Simulation summary

According to revTPSS, the (010) surface of Al2GaPAs2 in Imm2 (17.8 Å film) has a VBM depth below vacuum of 5.31 eV.
At the LDA level, the (100) surface of Rb2SiH5F in I4mm (5.7 Å film) shows a VBM depth below vacuum of 4.30 eV.
According to HSE06, the (110) facet of FrK2As in Fm-3m (8.8 Å thick) has a VBM depth below vacuum of 2.56 eV.
At the r2SCAN level, the (010) facet of SrYCuS3 in P21/m (5.8 Å thick) shows a VBM depth below vacuum of 4.57 eV.
According to PBEsol, the (001) facet of InI2 in Pnna (16.6 Å thick) has a VBM depth below vacuum of 5.93 eV.
At the HSE06+D3(BJ) level, a 2D form of InSbO3 in R-3 (thickness of 2 layers) shows a VBM depth below vacuum of 6.22 eV.
At the BEEF-vdW level, the (100) surface of LaBiO2Te in I4mm (4.0 Å film) shows a VBM depth below vacuum of 4.65 eV.
According to HSE06, the (10-11) facet of BaAl2Ti2O8 in P-3 (8.2 Å thick) has a VBM depth below vacuum of 7.58 eV.